MACE-MPA-0 (machine-learned potential) run on NaCl-type CdTe finished: ΔHf = -0.31 eV/atom; vs experiment: CdTe (zincblende, F-43m): formation enthalpy = -22.1 kcal/mol
SevenNet-l3i5 (machine-learned potential) run on Hf₂CN(110) slab [P4/mmm], film 6.8 angstroms in thickness finished: γ_surf = 1.65 J m⁻²
PBE+D3(BJ) run on 6H-SiC [P6₃mc], antimony atom occupying a silicon lattice site (site 1 of 3), doped with 16.7% antimony finished: cell spin magnetic moment = 1 Bohr magnetons, largest local spin magnetic moment μ_spin = 0.405 Bohr magnetons
revPBE run on ordered NiGe₀.₅Si₀.₅ [Pmc2₁] (remark: doubtful: it includes the strain energy of another functional's geometry) finished: ΔHf = -0.32 eV/atom
DFT-PBE run on ordered In₀.₆Ga₀.₄As(010) slab [Cm], film 4.2 angstroms in thickness finished: E_vac − E_CBM = 3.66 eV
PBE+D3(BJ) run on ordered Mg₀.₅Hg₀.₅Se [P4̄m2], antimony atom occupying a selenium lattice site, 1 out of 16 finished: substitution energy E_sub = 2.31 eV
DFT-r2SCAN run on La₂Mg₁₇ [R3̄m], lutetium atom occupying a lanthanum lattice site, 1 out of 4 finished: substitution energy E_sub = 1.18 eV
optB88-vdW run on δ′-NbN(101̄0) slab [P6₃/mmc], film 5.2 angstroms in thickness (remark: doubtful: it includes the strain energy of another functional's geometry) finished: γ_surf = 2.46 J m⁻²